* Be1 Co3 U2 [P6<sub>3</sub>/mmc, No. 194]: DFT-PBEsol bulk modulus 207 GPa